r2SCAN run on W2C [P-31m], interstitial Ti finished: QTAIM atomic charge q(Ti) = 1.18 e, Ti site moment, m(Ti) = 0.0 μB, defect relaxation volume = 13.8 Å3, shortest titanium-carbon distance = 2.22 Å, shortest titanium-tungsten distance = 2.34 Å
scalar-relativistic r²SCAN run on an isolated pair of neutral S and Ru atoms, lowest electronic state found, relative to the separate atoms (remark: not checked against measurements) finished: potential energy of interaction with the atoms 0.6 Å apart = 739.3 eV, potential energy of interaction with the atoms 0.7 Å apart = 449.2 eV, potential energy of interaction with the atoms 0.8 Å apart = 278.1 eV, potential energy of interaction with the atoms 0.9 Å apart = 168.2 eV, potential energy of interaction with the atoms 1 Å apart = 100.9 eV, potential energy of interaction with the atoms 1.1 Å apart = 61.07 eV
r2SCAN run on amorphous In-Ga-Zn oxide (In:Ga:Zn = 3:1:2), O atom (bonded to 2 In, 1 Ga and 1 Zn; 3.91 Å from the defect) at an O vacancy (charge +2; the missing O was bonded to 1 In and 3 Zn; nearest metals Zn at 2.2 Å, In at 2.3 Å, Zn at 2.5 Å, Zn at 2.5 Å and Zn at 3.4 Å) (remark: not checked against measurements; a learned potential made the glass; without the cell's charged background, about 0.2 eV higher per unit of positive charge; with the core hole its sign may differ) finished: O 1s binding energy shift in the initial-state approximation, relative to the O mean in the pristine film = 0.13 eV, O 1s binding energy shift in the initial-state approximation, relative to the same atom without the defect = 0.06 eV
r²SCAN+rVV10 run on otherwise H-covered AlN(0001)-2×2 with N adatoms, reaction NH2* + H* → NH3(g) (recombinative desorption) at an adatom and the nearest rest atom (N-H and Al-NH2), lateral cell size 1.00 nm² (remark: not checked against measurements) finished: E(separated products) − E(initial state) = 3.74 eV, reaction energy (to the adsorbed products, before desorption) = 1.89 eV, E_des of the gas-phase product = 1.85 eV
ωB97X-D3(BJ) run on the transition state of the gas-phase silylation AlH(CH3)2 + SiH2Cl2 → AlH(SiHCl2)(CH3) + CH4, singlet path finished: imaginary frequency ν‡ (absolute value) = 1353 cm-1, d(Al–H) of the additional bond between the reactants = 1.66 Å, order of the additional aluminum-hydrogen bond between the two reacting species from Mayer analysis = 0.28, Σq_Hirshfeld (atoms of reactant 1) = 0.06 e
r2SCAN run on RuAl (ruthenium aluminide) [Pm-3m], carbon interstitial defect, energetically preferred site, C with 2 Al and 4 Ru neighbors finished: QTAIM atomic charge q(C) = -1.53 e, QTAIM atomic basin volume of C = 9.5 Å3
PBEsol run on pseudomorphic silver on a single layer of WS2 (remark: the same calculation in r2SCAN+rVV10 missed its lab check on wetting) finished: energy per atom to add ML 1, referenced to strain-free bulk metal (negative if wetting) = 0.98 eV, film growth energy per atom for monolayer 2, referenced to the relaxed bulk metal = 0.14 eV, film growth energy per atom for monolayer 3, referenced to the relaxed bulk metal = 0.02 eV, change in surface free energy from the first ML at 0 K, with the metal chemical potential set to the bulk metal = 1.84 J m-2, adsorption energy per atom of the first monolayer, free-atom reference (positive = exothermic) = 2.10 eV
r2SCAN run on Si dangling bond (backed by two Ge and one Si) with added H near the interface of HfO2/SiO2 on Si0.75Ge0.25(001) strained to Si, lower Si0.75Ge0.25 (001) face against SiO2, interface 4, 0.6 Å into Si0.75Ge0.25 (remark: one site in one model; a lower structure may be missing; the same calculation in HSE06 missed its lab check) finished: binding energy of H relative to a free H atom (positive if bound), charge state 0 before and after binding = 3.34 eV, H binding energy Eb (free-atom reference, EF at the Si0.75Ge0.25 VBM, positive = bound) = 3.34 eV, BE w.r.t. free H atom (positive = bound, midgap EF in Si0.75Ge0.25) = 3.34 eV, binding energy relative to an isolated H atom with the Fermi level at the conduction band minimum of Si0.75Ge0.25 (positive = bound) = 3.05 eV
transition-state theory on HSE06-D3(BJ)//r²SCAN+rVV10 run on bare Si(001)-2×1 surface with one As atom occupying the closest equivalent top-layer position that has no bond to the site, reaction Si2H6(g) → Si2H5* + H* (dissociative adsorption) at the two atoms of one dimer (bare Si and bare Si), lateral cell area of 2.36 nm² (remark: r2SCAN+rVV10 missed its lab check on barriers) finished: log10 of the surface reaction rate constant in s⁻¹, starting from the adsorbed state, at 1000 °C = 10.8
RPBE//r²SCAN+rVV10 run on bare Mo(110) slab, reaction RuCpEt(CO)2 → Ru(C5H5)(CO)2* + Et* (RuCpEt(CO)2 = dicarbonyl(cyclopentadienyl)(ethyl)ruthenium), slab cell with a surface area of 1.12 nm² (remark: not checked against measurements) finished: reaction energy from the separated reactants to the adsorbed products, with the surface annealed = -2.52 eV
scalar-relativistic r²SCAN run on an isolated pair of neutral Mg and Br atoms, lowest electronic state found, relative to the separate atoms (remark: not checked against measurements) finished: potential energy of interaction with the atoms 0.2 Å apart = 8039.5 eV, potential energy of interaction with the atoms 0.25 Å apart = 5047.1 eV, potential energy of interaction with the atoms 0.3 Å apart = 3303.1 eV, potential energy of interaction with the atoms 0.35 Å apart = 2242.4 eV, potential energy of interaction with the atoms 0.4 Å apart = 1580.4 eV, potential energy of interaction with the atoms 0.45 Å apart = 1154.3 eV
ωB97M-V//ωB97X-D3(BJ) run on the gas-phase dissociation SiMe(NHMe)⁺ → SiMe⁺ + NHMe (remark: not checked against measurements) finished: energy of dissociation at 0 K = 3.36 eV
ωB97X-D3(BJ) run on gaseous PHF2⁻, doublet, anion of: difluorophosphine (remark: the ion is at best metastable) finished: d(P–H) = 1.420 Å, P(center)–F(ligand) distance = 1.817 Å, F–P–F angle = 169 degrees, F-P-H bond angle = 84 degrees
r²SCAN+rVV10 run on wurtzite AlN with B on 4.17% of the cation sites, (0001) film at 0% biaxial strain, one quasi-random Al46B2N48 cell, lowest unconstrained path found for polarization reversal in 48 formula units (remark: not checked against measurements) finished: polarization switching barrier = 87.7 meV per formula unit
ωB97M-V//r²SCAN+rVV10 run on V(NMe2)4 adsorbed on α-cristobalite SiO2(101) with 4.9 single silanols per nm², coverage 0.61 per nm², reacted: VC8H26N4 (with H2 from the surface, on O) (remark: the same calculation in r2SCAN+rVV10 missed its lab check; other products may be lower) finished: adsorption energy with surface reaction, referenced to the gas-phase molecule (exothermic negative) = -2.11 eV
HISS run on m-hafnium oxide, lithium dopant on a hafnium site, overall spin moment 1 μB when the defect charge is 0, 0 μB when it is -1 (remark: this method missed its lab check) finished: acceptor level (0/1−) above Ev = 1.98 eV, acceptor level (0/1−) below Ec = 4.59 eV
PBEsol run on monoclinic tantalum ditelluride [C2/m], r2SCAN-relaxed structure, b < c < a (remark: without dispersion, so weakly bound layers or chains may lie too far apart) finished: ρ·λ (constant-MFP model, with ρ taken as 3/Tr σ) = 39.8 ×10⁻¹⁶ Ω m²
transition-state theory on ωB97M-V//r²SCAN+rVV10 run on non-crystalline Al2O3 with 7.2 surface OH groups per square nanometer, reaction O-H* + MoO2Cl2 → O-MoO2Cl* + HCl at a full inhibitor layer of methanesulfonic acid (bound by MeSO3H + OH* → CH3SO3* + H2O; 3.6 per nm²), 1.11 nm² surface unit cell, gas-phase pressure of 10 Pa (remark: not checked against measurements; one patch of a glass that a learned potential made; the slab has a lower form; with estimated vibrations) finished: log10(net TOF / s⁻¹) at 250 °C, without competing reactions = -11.3, log10(net TOF / s⁻¹) at 400 °C, without competing reactions = -8.9, log10(net TOF / s⁻¹) at 550 °C, without competing reactions = -7.3
r²SCAN on HSE06 geometries run on β-Si3N4 [P63/m], C on Si's site next to interstitial O, charge -1, spin 1/2, about C1 symmetry, nucleus: O with 1 C at 1.22 Å, part of the defect, 4.3 Å from the atom with the most spin (remark: this charge is never the stable one; in a test radical the isotropic part was over 25% off the all-electron value) finished: isotropic hyperfine parameter a for ¹⁷O = 0.10 MHz, anisotropic part b of the ¹⁷O hyperfine interaction (A∥ = a_iso + 2b) = -0.11 MHz
B2GP-PLYP-D3(BJ)//ωB97X-D3(BJ) run on reaction PdO2(g) + e⁻ → PdO(g) + O⁻(g) (remark: not checked against measurements; a ground state's spin is unsure) finished: thermochemical threshold at 0 K = 0.96 eV
ωB97X-D3(BJ) run on gaseous SiFClI2, name: chlorofluorodiiodosilane finished: d(Si–F) = 1.586 Å, d(Si–Cl) = 2.022 Å, Si(center)–I(ligand) distance = 2.386 Å, Cl-Si-F bond angle = 108 degrees, Cl-Si-I bond angle = 110 degrees, F-Si-I bond angle = 108 degrees
ωB97M-V/SMD//B3LYP-D4 with no outer waters run on aqueous species AsO4³⁻, tetrahedral, spin multiplicity 1 finished: IAO charge on As = 2.00 e, mean IAO partial charge per oxo oxygen = -1.25 e
ωB97X-D3(BJ) run on gaseous BF2(OH2), name: aquadifluoroboron finished: energy of zero-point vibrations = 0.890 eV, lowest harmonic vibrational frequency = 28 cm-1, highest harmonic vibrational frequency = 3881 cm-1
r²SCAN-D4//ωB97X-D3(BJ) run on gas-phase ion-pair formation e⁻ + AlMe3(CO) → AlMe2(CO)⁺ + CH3⁻ + e⁻ (remark: not checked against measurements) finished: thermochemical threshold at 0 K = 9.25 eV
LAK on r²SCAN geometries run on GaAs (F-43m) with S on 3.12% of the As sites (6.9×10²⁰ cm⁻³), periodic array of neutral dopants, at the undoped r2SCAN lattice, no spin-orbit coupling (remark: not checked against measurements; the sampled k-points may miss some valleys) finished: EF − E_CBM = 0.641 eV
HSE06 run on 4H-SiC [P63mc], Ti on Si's site, 4H polytype, charge -1, spin 1/2, on the quasi-cubic site of Si, about C1 symmetry, nucleus: C with 3 Si at 1.84 to 1.85 Å and 1 Ti at 2.12 Å, 2.12 Å from the atom with the most spin (remark: not fully relaxed; sensitive to the k-mesh) finished: principal ¹³C hyperfine coupling constant of smallest magnitude = -13.0 MHz, middle principal component of the carbon-13 HFC tensor (ordered by magnitude) = -13.3 MHz, largest-magnitude principal component of the carbon-13 HFC tensor = -15.7 MHz, part of the ¹³C hyperfine constant a_iso due to core-electron spin polarization = 1.33 MHz
scalar-relativistic r²SCAN run on isolated Ar⁰–Ta⁰ atom pair, pair potential normalized to the Coulomb repulsion of the bare nuclei, lowest electronic state obtained (remark: not checked against measurements) finished: interatomic screening function at 0.3 Å separation = 0.121, interatomic screening function at 0.35 Å separation = 0.0942, interatomic screening function at 0.4 Å separation = 0.0743, interatomic screening function at 0.45 Å separation = 0.0587, interatomic screening function at 0.5 Å separation = 0.0467, interatomic screening function at 0.6 Å separation = 0.0308
ωB97M-V/SMD//B3LYP-D4 run on Si(NH2)-NH + OH⁻ reaction (aq, Si–N cleavage, corner site of the Si4(NH)6 cage model of silicon nitride, other corners bearing H), 3 added explicit waters, c(etchant) = 1 mol/L, along the associative path (remark: this method missed its lab check; ωB97M-V's Si-N barriers are far below those from measured etch rates) finished: gas-phase electronic energy component of the Gibbs free energy of activation at 25 °C = -74.0 kJ mol⁻¹, ΔΔG‡_solv (continuum model, 25 °C) = 48.1 kJ mol⁻¹, zero-point energy contribution to the Gibbs free energy of activation at 25 °C = 17.1 kJ mol⁻¹, ΔH_therm contribution to ΔG‡(25 °C) = -3.9 kJ mol⁻¹, entropic contribution (−TΔS‡) to the Gibbs free energy of activation at 25 °C = 63.8 kJ mol⁻¹
ωB97M-V//ωB97X-D3(BJ) run on gaseous Mo(CO)3(CNMe), name: tricarbonyl(methyl isocyanide)molybdenum finished: Mo 4d weight in the hole orbital created by vertical ionization = 68 %, O 2p weight in the hole orbital created by vertical ionization = 15 %, C 2p weight in the hole orbital created by vertical ionization = 11 %, N 2p weight in the hole orbital created by vertical ionization = 4 %, hole-orbital RMS radius (vertical ionisation) = 1.9 Å
r²SCAN+rVV10//rev-vdW-DF2 run on *MoOCl3 → *MoCl3 + *O on Mo3Si(110) (Si-terminated) (remark: this method puts whole depositions too far uphill) finished: ΔEr (each adsorbed species calculated separately) = -0.08 eV
harmonic free energies on r²SCAN+rVV10//rev-vdW-DF2 run on an adlayer of atomic Br on Mo/Si-terminated tetragonal MoSi2(110), 1.25 nm² cell (remark: not checked against measurements; rough, and ignores reactions; a lower bound, as no denser layer was counted) finished: thermodynamic equilibrium coverage (T = 200 °C, p = 10 Pa Br2) = 8.8 per nm², thermodynamic equilibrium coverage (T = 300 °C, p = 10 Pa Br2) = 8.8 per nm², thermodynamic equilibrium coverage (T = 400 °C, p = 10 Pa Br2) = 7.2 per nm²
HSE06 run on BaTaSe3 [P63/mmc], structure optimized with r2SCAN (remark: without dispersion, so weakly bound layers or chains may lie too far apart) finished: ρλ along the a axis at constant λ = 114 ×10⁻¹⁶ Ω m², ρ₀λ product along c (constant mean free path approximation) = 28.3 ×10⁻¹⁶ Ω m², ρ·λ (constant-MFP model, with ρ taken as 3/Tr σ) = 56.7 ×10⁻¹⁶ Ω m²